Calculated properties

KNaAg4S3 (space group Cm); DFT-PBEsol; ΔHf: -0.4 eV atom⁻¹
Zr3MoC4 (space group R-3m); DFT-r2SCAN; ΔHf: -0.8 eV atom⁻¹
SnO2 (space group P6422); DFT-PBE (remark: doubtful: it includes the strain energy of another functional's geometry); ΔHf: -1.2 eV atom⁻¹ [measured: SnO2 (tetragonal, P42/mnm): formation enthalpy -577.63 kJ/mol (298 K)]
ScGaO3 (space group C2/m); DFT-PBE; ΔHf: -2.7 eV atom⁻¹